Relaxed structures from a DFT study of Zn on S's site in free-standing monolayer 2H-WS2

They can include metastable forms and reference structures, such as a clean host or a free molecule. Learned potentials proposed many of the starting structures, and made any amorphous part.

A slab (S71W36Zn, charge -1, net moment 1 μB), relaxed in HSE06:
108
Lattice="18.9535 0 0 -9.4768 16.4142 0 0 0 19" pbc="T T F"
S 3.203 1.813 7.839
S 15.758 1.807 7.835
S 1.593 4.606 7.837
S 7.863 15.476 7.834
S 0.008 1.828 7.891
S 6.335 1.821 7.87
S 9.479 1.822 7.88
S 12.625 1.821 7.874
S -1.575 4.565 7.858
S 4.755 4.569 7.866
S 7.909 4.562 7.879
S 11.062 4.56 7.884
S 14.218 4.559 7.883
S -3.158 7.292 7.886
S -0.001 7.296 7.88
S 3.166 7.313 7.87
S 6.326 7.303 7.878
S 9.485 7.299 7.887
S 12.641 7.296 7.891
S -4.739 10.03 7.894
S -1.585 10.029 7.888
S 1.574 10.033 7.879
S 4.738 10.034 7.879
S 7.901 10.034 7.884
S 11.06 10.033 7.891
S -6.32 12.768 7.886
S -3.164 12.764 7.888
S -0.009 12.762 7.883
S 3.147 12.759 7.875
S 6.309 12.758 7.873
S 9.478 12.768 7.882
S -7.89 15.503 7.859
S -4.74 15.502 7.881
S -1.582 15.497 7.88
S 1.567 15.496 7.876
S 4.715 15.489 7.862
W 3.156 0.022 9.423
W 6.32 0.001 9.435
W 4.756 2.737 9.416
W 7.903 2.736 9.436
W 11.057 2.733 9.439
W 14.211 2.722 9.428
W 17.322 2.705 9.383
W 1.652 2.782 9.371
W -3.148 5.464 9.435
W 0.02 5.461 9.422
W 3.169 5.487 9.416
W 6.328 5.477 9.431
W 9.483 5.472 9.442
W 12.64 5.468 9.444
W -4.734 8.204 9.45
W -1.579 8.204 9.443
W 1.582 8.21 9.434
W 4.742 8.212 9.435
W 7.901 8.211 9.441
W 11.061 8.209 9.448
W -6.318 10.948 9.45
W -3.16 10.943 9.449
W -0.003 10.941 9.442
W 3.154 10.941 9.437
W 6.315 10.944 9.438
W 9.476 10.947 9.443
W -7.899 13.69 9.434
W -4.741 13.681 9.443
W -1.584 13.677 9.443
W 1.572 13.675 9.437
W 4.727 13.671 9.429
W 7.882 13.679 9.427
W -0.004 16.411 9.438
W 3.147 16.408 9.429
W 6.301 16.403 9.409
W 9.42 16.38 9.383
S 3.157 1.844 10.979
S 6.318 1.826 10.99
S 9.477 1.821 10.996
S 12.637 1.815 10.991
S 15.803 1.795 10.983
S -1.556 4.51 10.974
S 14.225 4.547 10.991
S 1.596 4.552 10.98
S 4.744 4.563 10.976
S 7.9 4.561 10.994
S 11.06 4.556 10.999
S -3.15 7.281 11.002
S 0.006 7.281 10.986
S 3.162 7.295 10.989
S 6.32 7.297 10.994
S 9.479 7.296 11.001
S 12.64 7.291 11.005
S -4.738 10.031 11.007
S -1.579 10.027 11.003
S 1.578 10.027 10.997
S 4.736 10.032 10.995
S 7.896 10.036 10.999
S 11.055 10.036 11.004
S -6.326 12.781 11.002
S -3.163 12.77 11.003
S -0.003 12.765 10.999
S 3.153 12.765 10.993
S 6.31 12.77 10.991
S 9.47 12.78 10.99
S -7.931 15.545 10.974
S -4.749 15.515 10.987
S -1.584 15.503 10.998
S 1.575 15.498 10.994
S 4.731 15.497 10.978
S 7.875 15.519 10.984
Zn 0.068 1.856 11.166

A slab (S71W36Zn, charge -2), relaxed in r2SCAN+rVV10:
108
Lattice="19.0199 0 0 -9.5099 16.4717 0 0 0 19" pbc="T T F"
S 3.207 1.81 7.89
S 6.352 1.825 7.923
S 9.511 1.827 7.932
S 12.669 1.825 7.923
S 15.815 1.81 7.891
S -1.586 4.616 7.89
S 1.586 4.616 7.891
S 4.759 4.577 7.923
S 7.927 4.574 7.933
S 11.094 4.574 7.932
S 14.262 4.577 7.923
S -3.172 7.333 7.923
S 0 7.336 7.918
S 3.173 7.332 7.923
S 6.34 7.322 7.932
S 9.51 7.32 7.936
S 12.681 7.322 7.932
S -4.752 10.067 7.932
S -1.584 10.073 7.927
S 1.585 10.073 7.927
S 4.753 10.067 7.932
S 7.923 10.065 7.933
S 11.097 10.065 7.933
S -6.33 12.803 7.923
S -3.163 12.808 7.928
S 0 12.811 7.93
S 3.164 12.808 7.928
S 6.331 12.803 7.923
S 9.51 12.807 7.924
S -7.89 15.535 7.891
S -4.741 15.548 7.918
S 4.742 15.548 7.918
S 7.89 15.534 7.89
S -1.579 15.552 7.928
S 1.58 15.552 7.928
S 0.001 1.83 7.965
W 1.649 2.78 9.434
W 17.373 2.782 9.434
W 9.509 16.398 9.435
W 4.762 2.733 9.475
W 7.927 2.741 9.493
W 11.094 2.741 9.493
W 14.259 2.733 9.474
W -3.163 5.502 9.474
W 0 5.5 9.469
W 3.164 5.502 9.474
W 6.34 5.49 9.489
W 9.51 5.488 9.496
W 12.681 5.49 9.489
W -4.752 8.238 9.493
W -1.584 8.245 9.486
W 1.585 8.245 9.486
W 4.753 8.238 9.493
W 7.924 8.236 9.496
W 11.097 8.236 9.496
W -6.336 10.982 9.493
W -3.166 10.983 9.493
W 0 10.984 9.493
W 3.167 10.983 9.493
W 6.337 10.981 9.493
W 9.51 10.982 9.49
W -7.911 13.726 9.475
W -4.746 13.722 9.486
W -1.582 13.725 9.493
W 1.583 13.724 9.493
W 4.747 13.722 9.486
W 7.912 13.726 9.475
W -6.331 16.467 9.469
W -3.161 16.466 9.486
W 0 16.467 9.493
W 3.162 16.466 9.486
W 6.332 16.466 9.469
S 3.149 1.828 11.036
S 12.685 1.825 11.05
S 15.872 1.828 11.036
S -1.573 4.558 11.036
S 1.573 4.557 11.035
S 4.745 4.569 11.036
S 14.275 4.569 11.036
S -3.163 7.319 11.05
S 0 7.319 11.04
S 3.163 7.319 11.05
S 9.51 12.822 11.036
S -7.934 15.576 11.036
S -4.756 15.557 11.04
S 4.757 15.557 11.04
S 7.934 15.575 11.036
Zn 0.001 1.83 11.11
S 6.336 1.824 11.05
S 9.511 1.826 11.056
S 7.922 4.573 11.055
S 11.099 4.573 11.054
S 6.337 7.318 11.054
S 9.51 7.32 11.057
S 12.684 7.318 11.055
S -4.752 10.067 11.056
S -1.583 10.067 11.055
S 1.584 10.067 11.055
S 4.752 10.067 11.056
S 7.925 10.07 11.055
S 11.095 10.07 11.055
S -6.337 12.818 11.05
S -3.168 12.812 11.055
S 0 12.811 11.056
S 3.168 12.812 11.056
S 6.338 12.817 11.05
S -1.584 15.554 11.056
S 1.585 15.554 11.055

A slab (S71W36Zn, charge -2, net moment 2 μB), relaxed in r2SCAN+rVV10:
108
Lattice="19.0199 0 0 -9.5099 16.4717 0 0 0 19" pbc="T T F"
S 0.003 1.837 7.725
S 3.217 1.819 7.717
S 15.809 1.816 7.723
S -1.585 4.577 7.74
S 1.594 4.596 7.727
S -7.92 15.565 7.747
S 7.908 15.553 7.739
S 6.358 1.826 7.769
S 9.512 1.827 7.783
S 12.667 1.825 7.773
S 4.768 4.581 7.765
S 7.933 4.578 7.784
S 11.096 4.577 7.787
S 14.263 4.576 7.775
S -3.17 7.319 7.781
S 0 7.314 7.775
S 3.174 7.328 7.774
S 6.346 7.329 7.787
S 9.514 7.327 7.795
S 12.681 7.325 7.793
S -4.756 10.067 7.794
S -1.586 10.062 7.787
S 1.583 10.064 7.784
S 4.756 10.069 7.789
S 7.928 10.075 7.794
S 11.096 10.074 7.797
S -6.341 12.817 7.786
S -3.168 12.805 7.786
S -0.003 12.803 7.786
S 3.163 12.803 7.782
S 6.338 12.812 7.782
S 9.511 12.823 7.787
S -4.745 15.549 7.768
S -1.58 15.548 7.779
S 1.576 15.547 7.779
S 4.735 15.544 7.762
W 1.63 2.731 9.241
W 3.176 0.025 9.309
W 15.836 0.008 9.309
W 18.993 0.037 9.284
W 4.763 2.738 9.314
W 7.928 2.743 9.343
W 11.095 2.741 9.345
W 14.263 2.731 9.322
W 17.402 2.695 9.26
W -3.157 5.477 9.325
W 0.01 5.458 9.312
W 3.167 5.487 9.315
W 6.344 5.492 9.339
W 12.684 5.488 9.346
W -1.582 8.228 9.342
W 1.584 8.23 9.338
W 4.754 8.236 9.347
W -0.001 10.975 9.349
W 3.166 10.978 9.349
W -4.752 13.729 9.342
W -1.585 13.722 9.347
W 1.581 13.721 9.346
W 4.747 13.725 9.338
W 7.918 13.747 9.334
W -7.925 13.753 9.335
W -3.165 16.468 9.334
W -0.001 16.466 9.344
W 3.162 16.465 9.334
W 9.513 5.491 9.351
W -4.749 8.233 9.353
W 7.927 8.242 9.354
W 11.098 8.241 9.357
W -6.338 10.99 9.355
W -3.167 10.979 9.353
W 6.338 10.988 9.352
W 9.51 10.996 9.353
S 3.136 1.838 10.874
S 6.331 1.827 10.895
S 9.51 1.826 10.907
S 12.688 1.822 10.898
S 15.883 1.816 10.883
S -1.561 4.494 10.864
S 1.578 4.506 10.862
S 4.746 4.566 10.881
S 7.922 4.573 10.906
S 11.101 4.571 10.909
S 14.282 4.56 10.89
S -3.156 7.298 10.904
S 0.003 7.283 10.888
S 3.162 7.302 10.898
S 6.337 7.318 10.908
S 9.511 7.323 10.915
S 12.687 7.316 10.913
S -4.752 10.066 10.915
S -1.582 10.054 10.911
S 1.583 10.054 10.909
S 4.752 10.066 10.911
S 7.925 10.078 10.915
S 11.095 10.078 10.916
S -6.346 12.836 10.907
S -3.172 12.813 10.911
S -0.001 12.806 10.911
S 3.168 12.81 10.908
S 6.341 12.83 10.904
S 9.509 12.845 10.9
S -7.954 15.631 10.874
S -4.768 15.571 10.888
S -1.589 15.555 10.906
S 1.585 15.553 10.905
S 4.759 15.562 10.888
S 7.932 15.619 10.883
Zn 0.028 1.887 11.283

A slab (S71W36Zn, charge -2), relaxed in HSE06:
108
Lattice="18.9535 0 0 -9.4768 16.4142 0 0 0 19" pbc="T T F"
S 3.198 1.804 7.88
S 6.331 1.818 7.913
S 9.477 1.82 7.923
S 12.623 1.818 7.913
S 15.756 1.804 7.88
S -1.582 4.603 7.88
S 1.581 4.604 7.88
S 4.743 4.562 7.913
S 7.9 4.558 7.922
S 11.054 4.558 7.923
S 14.21 4.562 7.913
S -3.161 7.309 7.913
S 0 7.31 7.911
S 3.161 7.309 7.913
S 6.318 7.298 7.922
S 9.477 7.295 7.926
S 12.636 7.297 7.923
S -4.735 10.032 7.923
S -1.578 10.038 7.92
S 1.579 10.039 7.92
S 4.736 10.033 7.923
S 7.895 10.03 7.922
S 11.059 10.029 7.922
S -6.306 12.758 7.913
S -3.151 12.764 7.92
S 0 12.766 7.923
S 3.152 12.764 7.92
S 6.307 12.757 7.913
S 9.477 12.761 7.913
S -7.86 15.479 7.88
S -4.726 15.495 7.911
S -1.573 15.497 7.92
S 1.573 15.497 7.92
S 4.726 15.495 7.911
S 7.86 15.478 7.88
S -0.001 1.825 7.95
W 1.644 2.773 9.417
W 17.309 2.774 9.417
W 9.476 16.34 9.416
W 4.748 2.725 9.459
W 7.899 2.732 9.479
W 11.055 2.732 9.479
W 14.206 2.725 9.459
W -3.155 5.484 9.459
W -0.001 5.479 9.455
W 3.154 5.485 9.459
W 6.318 5.472 9.475
W 9.477 5.47 9.481
W 12.635 5.471 9.475
W -4.736 8.21 9.479
W -1.579 8.216 9.473
W 1.58 8.217 9.473
W 4.736 8.21 9.479
W 7.896 8.208 9.481
W 11.058 8.208 9.481
W -6.314 10.943 9.479
W -3.155 10.945 9.481
W 0 10.946 9.481
W 3.156 10.945 9.481
W 6.314 10.943 9.479
W 9.477 10.942 9.474
W -7.883 13.676 9.459
W -4.73 13.673 9.473
W -1.577 13.677 9.481
W 1.577 13.677 9.481
W 4.731 13.673 9.473
W 7.884 13.675 9.459
W -6.311 16.411 9.454
W -3.151 16.409 9.473
W 0 16.41 9.481
W 3.151 16.409 9.473
W 6.312 16.41 9.454
S 3.141 1.825 11.016
S 6.314 1.819 11.031
S 9.477 1.821 11.038
S 12.64 1.819 11.031
S 15.813 1.825 11.015
S -1.572 4.544 11.016
S 1.572 4.544 11.015
S 4.73 4.554 11.016
S 7.894 4.558 11.035
S 11.06 4.558 11.035
S 14.224 4.554 11.017
S -3.153 7.293 11.031
S 0 7.292 11.021
S 3.153 7.294 11.031
S 6.315 7.293 11.035
S 9.477 7.295 11.037
S 12.639 7.293 11.035
S -4.736 10.032 11.038
S -1.578 10.031 11.039
S 1.578 10.032 11.039
S 4.736 10.032 11.038
S 7.898 10.035 11.035
S 11.056 10.035 11.035
S -6.316 12.772 11.031
S -3.158 12.767 11.038
S 0 12.767 11.04
S 3.158 12.768 11.038
S 6.317 12.772 11.031
S 9.477 12.777 11.016
S -7.907 15.517 11.015
S -4.741 15.504 11.021
S -1.58 15.501 11.038
S 1.58 15.501 11.038
S 4.742 15.504 11.021
S 7.907 15.516 11.015
Zn 0.002 1.823 11.12

A slab (S71W36Zn, charge -2, net moment 2 μB), relaxed in HSE06:
108
Lattice="18.9535 0 0 -9.4768 16.4142 0 0 0 19" pbc="T T F"
S 0.002 1.832 7.704
S 3.21 1.813 7.694
S 6.337 1.82 7.744
S 12.621 1.819 7.747
S 15.749 1.81 7.698
S -1.58 4.563 7.717
S 1.588 4.579 7.707
S 4.751 4.566 7.742
S 14.211 4.562 7.749
S 3.163 7.302 7.749
S -7.89 15.511 7.722
S -4.727 15.496 7.742
S 4.719 15.491 7.738
S 7.881 15.502 7.716
S 9.478 1.821 7.756
S 7.905 4.562 7.758
S 11.056 4.562 7.76
S -3.159 7.295 7.754
S 0 7.286 7.752
S 6.323 7.304 7.761
S 9.48 7.303 7.767
S 12.636 7.301 7.765
S -4.739 10.032 7.767
S -1.58 10.026 7.761
S 1.577 10.028 7.758
S 4.74 10.034 7.763
S 7.9 10.041 7.767
S 11.057 10.04 7.769
S -6.319 12.772 7.759
S -3.156 12.76 7.76
S -0.002 12.758 7.759
S 3.152 12.759 7.756
S 6.316 12.769 7.756
S 9.477 12.78 7.761
S -1.574 15.494 7.753
S 1.571 15.493 7.752
W 1.629 2.716 9.216
W 17.333 2.688 9.23
W -0.019 0.035 9.256
W 3.169 0.024 9.281
W 15.777 0.011 9.28
W 4.749 2.729 9.286
W 7.901 2.734 9.312
W 11.055 2.733 9.314
W 14.209 2.724 9.293
W 0.008 5.439 9.286
W -3.15 5.461 9.294
W 3.158 5.468 9.287
W 6.322 5.474 9.309
W 9.479 5.474 9.32
W 12.637 5.471 9.314
W -4.734 8.205 9.32
W -1.577 8.199 9.312
W 1.579 8.2 9.309
W 4.737 8.208 9.316
W 7.899 8.215 9.323
W 11.059 8.214 9.325
W -3.156 10.94 9.321
W -0.001 10.936 9.318
W 3.155 10.94 9.318
W -6.316 10.952 9.323
W 6.316 10.951 9.32
W 9.477 10.958 9.322
W -7.896 13.704 9.305
W -4.735 13.681 9.311
W -1.578 13.674 9.316
W 1.575 13.673 9.315
W 4.731 13.678 9.308
W 7.892 13.7 9.304
W -3.152 16.411 9.304
W -0.001 16.409 9.313
W 3.15 16.408 9.304
S 3.133 1.83 10.844
S -1.563 4.483 10.831
S 1.576 4.492 10.83
S 4.731 4.552 10.848
S -7.92 15.572 10.842
S 7.903 15.564 10.847
S 6.312 1.821 10.861
S 9.477 1.82 10.871
S 12.642 1.817 10.863
S 15.82 1.812 10.85
S 14.228 4.547 10.854
S 7.896 4.558 10.871
S 11.061 4.557 10.873
S -3.148 7.274 10.868
S 0.003 7.258 10.854
S 3.152 7.277 10.864
S 6.316 7.294 10.873
S 9.478 7.299 10.879
S 12.641 7.292 10.877
S -4.736 10.031 10.879
S -1.577 10.019 10.876
S 1.578 10.019 10.874
S 4.736 10.031 10.875
S 7.898 10.043 10.879
S 11.056 10.043 10.88
S -6.323 12.79 10.872
S -3.16 12.768 10.875
S -0.001 12.762 10.875
S 3.157 12.766 10.872
S 6.319 12.786 10.869
S 9.476 12.8 10.865
S -4.748 15.516 10.853
S -1.582 15.501 10.87
S 1.579 15.499 10.87
S 4.741 15.509 10.854
Zn 0.018 1.888 11.306

A slab (S71W36Zn, charge +2), relaxed in HSE06:
108
Lattice="18.9535 0 0 -9.4768 16.4142 0 0 0 19" pbc="T T F"
S 0.001 1.823 7.672
S 3.164 1.846 7.702
S 6.318 1.832 7.747
S 12.64 1.831 7.748
S 15.795 1.847 7.704
S -1.599 4.548 7.704
S 1.602 4.551 7.702
S 4.746 4.562 7.75
S -3.163 7.288 7.748
S 0.001 7.287 7.741
S 3.167 7.29 7.746
S -1.581 10.027 7.744
S 1.584 10.027 7.743
S -6.324 12.763 7.747
S -3.162 12.765 7.744
S 0.001 12.766 7.744
S 3.164 12.765 7.743
S 6.327 12.763 7.746
S 9.479 12.759 7.75
S -7.914 15.487 7.702
S -4.742 15.505 7.741
S -1.579 15.506 7.744
S 1.582 15.506 7.744
S 4.746 15.506 7.741
S 7.917 15.488 7.702
S 9.479 1.829 7.752
S 7.901 4.562 7.754
S 11.057 4.561 7.755
S 14.212 4.561 7.751
S 6.323 7.294 7.753
S 9.479 7.294 7.757
S 12.635 7.294 7.755
S -4.742 10.027 7.752
S 4.745 10.027 7.751
S 7.901 10.027 7.753
S 11.056 10.027 7.754
W 0.002 0.019 9.227
W -1.559 2.724 9.232
W 1.564 2.725 9.226
W 3.124 0.02 9.273
W 6.314 0.006 9.301
W 9.478 0.001 9.305
W 12.642 0.005 9.301
W 15.833 0.021 9.274
W 4.73 2.738 9.305
W 7.896 2.738 9.312
W 11.062 2.737 9.312
W 14.228 2.737 9.306
W 0.001 5.428 9.274
W -3.154 5.46 9.306
W 3.158 5.461 9.304
W 6.322 5.472 9.314
W 9.479 5.471 9.316
W 12.636 5.471 9.315
W -4.737 8.202 9.313
W -1.58 8.199 9.301
W 1.584 8.199 9.3
W 4.741 8.202 9.311
W 7.899 8.206 9.316
W 11.058 8.206 9.317
W -6.32 10.944 9.312
W -3.159 10.941 9.306
W 0.001 10.938 9.301
W 3.162 10.941 9.304
W 6.323 10.944 9.311
W 9.478 10.939 9.314
W -4.745 13.679 9.301
W -1.582 13.68 9.301
W 1.584 13.68 9.301
W 4.748 13.679 9.3
W 7.906 13.685 9.304
W 11.05 13.685 9.305
S 3.112 1.817 10.838
S 15.845 1.817 10.839
S -1.548 4.519 10.84
S 1.553 4.521 10.838
S 0.002 7.264 10.844
S -7.915 15.547 10.838
S -4.763 15.517 10.843
S 4.766 15.516 10.844
S 7.918 15.545 10.838
S 6.31 1.822 10.865
S 9.478 1.822 10.868
S 12.647 1.821 10.866
S 4.739 4.559 10.867
S 7.898 4.558 10.875
S 11.059 4.557 10.875
S 14.219 4.558 10.869
S -3.151 7.287 10.866
S 3.155 7.288 10.864
S 6.318 7.295 10.874
S 9.478 7.294 10.877
S 12.639 7.294 10.875
S -4.736 10.031 10.868
S -1.576 10.025 10.861
S 1.579 10.025 10.86
S 4.739 10.031 10.867
S 7.898 10.031 10.874
S 11.058 10.031 10.875
S -6.32 12.775 10.865
S -3.161 12.77 10.861
S 0.001 12.766 10.858
S 3.164 12.77 10.86
S 6.322 12.774 10.864
S 9.478 12.767 10.867
S -1.584 15.503 10.861
S 1.587 15.503 10.861
Zn 0.03 1.811 11.328

A slab (S71W36Zn, charge +1, net moment 1 μB), relaxed in HSE06:
108
Lattice="18.9535 0 0 -9.4768 16.4142 0 0 0 19" pbc="T T F"
S 15.753 1.817 7.734
S -1.591 4.582 7.75
S -0.003 1.831 7.755
S 3.184 1.831 7.75
S 6.327 1.825 7.793
S 9.475 1.823 7.798
S 12.621 1.823 7.788
S 1.591 4.547 7.778
S 4.742 4.565 7.807
S 7.897 4.564 7.806
S 11.048 4.565 7.8
S 14.203 4.568 7.79
S -3.165 7.298 7.8
S 0.005 7.284 7.809
S 3.164 7.284 7.816
S 6.319 7.299 7.818
S 9.473 7.302 7.815
S 12.629 7.303 7.807
S -4.743 10.031 7.81
S -1.578 10.023 7.807
S 1.586 10.021 7.813
S 4.746 10.028 7.822
S 7.899 10.035 7.823
S 11.051 10.036 7.817
S -6.326 12.766 7.808
S -3.157 12.758 7.801
S 0.005 12.757 7.805
S 3.167 12.758 7.81
S 6.332 12.769 7.818
S 9.475 12.771 7.821
S -7.916 15.495 7.774
S -4.732 15.494 7.789
S -1.574 15.496 7.794
S 1.581 15.495 7.797
S 4.742 15.494 7.798
S 7.926 15.505 7.786
W 0.032 0.043 9.318
W 3.15 0.012 9.33
W 6.322 -0.001 9.349
W 15.812 0.021 9.333
W 1.61 2.683 9.294
W 14.206 2.735 9.337
W 17.32 2.734 9.259
W -0.003 5.433 9.341
W 15.79 5.465 9.346
W 12.636 0.002 9.351
W 4.742 2.729 9.352
W 7.898 2.735 9.359
W 11.054 2.736 9.355
W 3.157 5.453 9.366
W 6.32 5.47 9.37
W 9.475 5.473 9.367
W 12.629 5.474 9.358
W -1.581 8.196 9.362
W 1.582 8.194 9.37
W 4.739 8.2 9.379
W 7.897 8.21 9.379
W 11.054 8.211 9.373
W 14.213 8.205 9.366
W -6.32 10.946 9.372
W -3.158 10.938 9.365
W 0.002 10.934 9.366
W 3.162 10.938 9.374
W 6.323 10.948 9.381
W 9.478 10.948 9.381
W -7.898 13.692 9.37
W -4.738 13.676 9.357
W -1.578 13.674 9.357
W 1.584 13.675 9.361
W 4.745 13.679 9.366
W 7.908 13.697 9.376
W 0.002 16.411 9.355
S 3.154 1.803 10.901
S 6.32 1.816 10.912
S 9.478 1.82 10.914
S 12.637 1.824 10.907
S 15.804 1.826 10.888
S -1.573 4.515 10.892
S 1.554 4.494 10.901
S 4.741 4.548 10.922
S 7.899 4.554 10.925
S 11.056 4.556 10.919
S 14.21 4.554 10.904
S -3.159 7.281 10.918
S -0.003 7.262 10.91
S 3.154 7.276 10.931
S 6.319 7.29 10.935
S 9.478 7.293 10.932
S 12.636 7.292 10.925
S -4.737 10.029 10.925
S -1.578 10.02 10.923
S 1.578 10.021 10.928
S 4.739 10.029 10.936
S 7.899 10.034 10.94
S 11.059 10.033 10.935
S -6.314 12.777 10.925
S -3.158 12.767 10.918
S 0.001 12.764 10.919
S 3.162 12.77 10.925
S 6.323 12.783 10.933
S 9.481 12.779 10.936
S -7.892 15.55 10.906
S -4.746 15.51 10.899
S -1.579 15.5 10.912
S 1.584 15.503 10.914
S 4.754 15.518 10.903
S 7.923 15.569 10.901
Zn -0.071 1.995 11.266

A slab (S71W36Zn, charge +1, net moment 1 μB), relaxed in HSE06:
108
Lattice="18.9535 0 0 -9.4768 16.4142 0 0 0 19" pbc="T T F"
S 15.756 1.817 7.735
S -1.593 4.594 7.737
S -0.007 1.828 7.751
S 3.172 1.838 7.759
S 6.322 1.828 7.801
S 9.474 1.825 7.804
S 12.623 1.824 7.792
S 1.591 4.538 7.782
S 4.738 4.562 7.814
S 7.893 4.563 7.812
S 11.046 4.564 7.804
S 14.2 4.568 7.787
S -3.166 7.305 7.794
S 0.007 7.29 7.804
S 3.164 7.282 7.819
S 6.317 7.296 7.822
S 9.47 7.299 7.817
S 12.627 7.302 7.804
S -4.741 10.033 7.806
S -1.575 10.028 7.803
S 1.589 10.024 7.814
S 4.745 10.027 7.825
S 7.897 10.032 7.823
S 11.051 10.033 7.814
S -6.321 12.762 7.802
S -3.154 12.761 7.799
S 0.008 12.761 7.806
S 3.169 12.761 7.813
S 6.332 12.769 7.819
S 9.474 12.766 7.815
S -7.905 15.485 7.761
S -4.729 15.496 7.788
S -1.572 15.499 7.798
S 1.583 15.498 7.802
S 4.746 15.498 7.803
S 7.922 15.503 7.783
W 0.052 0.027 9.306
W 3.147 0.007 9.328
W 15.819 0.022 9.335
W 1.587 2.677 9.304
W 14.21 2.738 9.338
W 17.327 2.759 9.25
W -0.007 5.438 9.336
W 15.79 5.473 9.339
W 6.322 -0.001 9.352
W 9.48 -0.001 9.36
W 12.64 0.004 9.356
W 4.735 2.729 9.36
W 7.896 2.735 9.366
W 11.055 2.737 9.36
W 3.152 5.451 9.371
W 6.317 5.469 9.377
W 9.473 5.472 9.371
W 12.629 5.475 9.357
W -1.581 8.2 9.357
W 1.582 8.196 9.37
W 4.737 8.2 9.383
W 7.896 8.208 9.381
W 11.054 8.21 9.372
W 14.213 8.207 9.361
W -6.319 10.945 9.367
W -3.156 10.94 9.361
W 0.004 10.937 9.366
W 3.163 10.94 9.376
W 6.324 10.948 9.383
W 9.478 10.946 9.378
W -7.894 13.686 9.362
W -4.737 13.676 9.353
W -1.576 13.676 9.358
W 1.586 13.678 9.365
W 4.749 13.681 9.369
W 7.911 13.695 9.372
S 3.139 1.797 10.902
S 6.315 1.815 10.918
S 9.479 1.821 10.92
S 12.643 1.828 10.911
S 15.819 1.835 10.887
S -1.577 4.529 10.887
S 1.543 4.493 10.898
S 4.735 4.547 10.929
S 7.898 4.554 10.931
S 11.058 4.558 10.922
S 14.214 4.559 10.902
S -3.159 7.286 10.912
S -0.005 7.266 10.906
S 3.15 7.277 10.934
S 6.317 7.29 10.94
S 9.479 7.294 10.934
S 12.637 7.294 10.923
S -4.736 10.03 10.921
S -1.578 10.022 10.919
S 1.578 10.023 10.929
S 4.74 10.03 10.938
S 7.901 10.034 10.94
S 11.061 10.033 10.932
S -6.312 12.774 10.919
S -3.158 12.767 10.916
S 0.002 12.765 10.92
S 3.165 12.771 10.928
S 6.328 12.783 10.934
S 9.485 12.776 10.93
S -7.885 15.536 10.903
S -4.747 15.508 10.898
S -1.579 15.501 10.915
S 1.587 15.505 10.919
S 4.76 15.521 10.905
S 7.934 15.568 10.898
Zn -0.13 1.912 11.265

A slab (S71W36Zn, net moment 2 μB), relaxed in HSE06:
108
Lattice="18.9535 0 0 -9.4768 16.4142 0 0 0 19" pbc="T T F"
S 0.002 1.823 7.828
S 3.183 1.819 7.797
S 6.326 1.824 7.834
S 9.479 1.823 7.841
S 12.632 1.824 7.835
S 15.774 1.819 7.799
S -1.586 4.58 7.799
S 1.589 4.58 7.798
S 4.745 4.561 7.834
S 7.901 4.559 7.84
S 11.057 4.559 7.841
S 14.213 4.561 7.836
S -3.161 7.298 7.835
S 0.002 7.298 7.834
S 3.165 7.299 7.834
S 6.321 7.296 7.84
S 9.479 7.294 7.843
S 12.636 7.295 7.841
S -4.737 10.029 7.841
S -1.578 10.032 7.838
S 1.582 10.032 7.837
S 4.741 10.03 7.84
S 7.899 10.028 7.84
S 11.059 10.028 7.84
S -6.314 12.76 7.834
S -3.156 12.764 7.837
S 0.002 12.766 7.839
S 3.16 12.764 7.837
S 6.318 12.76 7.834
S 9.479 12.76 7.835
S -7.881 15.484 7.797
S -4.733 15.5 7.833
S -1.575 15.501 7.837
S 1.58 15.501 7.838
S 4.737 15.5 7.834
S 7.884 15.484 7.798
W 1.612 2.752 9.331
W 17.346 2.752 9.333
W 9.479 16.378 9.331
W 3.149 0.006 9.374
W 6.321 0.001 9.392
W 9.479 -0.002 9.397
W 12.637 0.001 9.393
W 15.808 0.006 9.375
W 4.74 2.732 9.385
W 7.899 2.735 9.398
W 11.059 2.735 9.398
W 14.217 2.732 9.387
W -3.155 5.472 9.387
W 0.002 5.457 9.375
W 3.159 5.472 9.386
W 6.321 5.471 9.396
W 9.479 5.47 9.4
W 12.636 5.471 9.397
W -4.736 8.206 9.398
W -1.579 8.206 9.393
W 1.583 8.206 9.393
W 4.74 8.206 9.398
W 7.899 8.206 9.4
W 11.058 8.206 9.4
W -6.316 10.942 9.398
W -3.156 10.942 9.397
W 0.002 10.941 9.396
W 3.16 10.942 9.397
W 6.32 10.942 9.398
W 9.479 10.94 9.397
W -7.893 13.679 9.386
W -4.737 13.676 9.392
W -1.578 13.678 9.396
W 1.582 13.678 9.396
W 4.741 13.676 9.393
W 7.897 13.679 9.386
S 3.138 1.821 10.935
S 15.82 1.821 10.937
S -1.565 4.539 10.937
S 1.569 4.539 10.936
S 4.737 4.557 10.946
S 14.221 4.557 10.947
S 0.002 7.282 10.94
S 9.479 12.77 10.946
S -7.906 15.522 10.935
S -4.747 15.508 10.939
S 4.751 15.507 10.94
S 7.91 15.522 10.936
S 6.314 1.822 10.951
S 9.479 1.822 10.956
S 12.643 1.822 10.952
S 7.898 4.558 10.957
S 11.059 4.558 10.957
S -3.154 7.29 10.952
S 3.158 7.29 10.951
S 6.319 7.293 10.957
S 9.479 7.294 10.958
S 12.639 7.294 10.957
S -4.736 10.031 10.956
S -1.577 10.028 10.954
S 1.581 10.028 10.954
S 4.74 10.03 10.956
S 7.899 10.032 10.957
S 11.058 10.032 10.957
S -6.318 12.771 10.951
S -3.159 12.768 10.954
S 0.002 12.766 10.954
S 3.163 12.768 10.954
S 6.322 12.771 10.952
S -1.58 15.502 10.954
S 1.584 15.502 10.954
Zn 0.003 1.822 11.203
